DFT results

cubic lithium silver oxide LiAgO (F4̄3m, No. 216)
functional: MS-PBEl
energy relative to the composition-weighted average of Li₂O and Ag₂O in their Fm3̄m forms: 193.2 meV atom⁻¹